Simulation summary

TiMo₃S₄Te₄ [P3m1, no. 156], [112̄0] axis strained uniaxially by +0.5% by HSE06+D3(BJ) => computed bandgap 0.00 eV
Te3SeO8 [C2] by r²SCAN => conduction-band effective mass 1.09 m₀